Calculated properties

formula, space group, system, functional, remark, result
BaWS4(010), "P2_1/c, monoclinic", S termination above S and S, r2SCAN+rVV10, -, "surface relaxation Δz of the outer S atoms (relative to the slab center, outward positive) 0.02 angstrom"
SrLuCuSe3(011), "Cmcm, orthorhombic", "Cu termination above Se, from the bulk band edges", DFT-HSE06, -, electron affinity χ 3.88 eV
La6P3SeS2(001), "C2/m, monoclinic", "P termination above La and Se and, on the other side, La termination above S", r2SCAN+rVV10, -, mean surface excess energy per unit area 1.53 J m⁻²; tensile surface stress averaged over both faces and all in-plane directions 0.2 N/m
zinc-blende ZnSe, -, "interstitial Cu (Cu_i) diffusion, q = +1", DFT-HSE06, -, migration energy (Em) for three-dimensional transport 0.29 eV
Ni3Si, "Pm-3m, cubic", dilute Pd solute, DFT-r2SCAN, it replaces Ni; with a chemical potential of -0.16 eV for the replaced atom, solution energy E_sol (elemental solute reference) 0.36 eV
ScFe6Ga6, Immm, "(101) surface, ending in ScFe2Ga2 over Ga", DFT-r2SCAN, -, vacuum work function 4.15 eV
β′-As2Te3, "P2_1/m, monoclinic", "neutral Te vacancy defect, site 2e at 0.77 0.25 0.35, Te-rich", r2SCAN+rVV10, -, variation of the total magnetic moment 0.0 Bohr magnetons
CaIr3Si7(0001), "R-3c, rhombohedral", a half-occupied layer of Ca termination above 3 Si, DFT-r2SCAN, -, direction-averaged surface stress (tensile positive) 1.2 N/m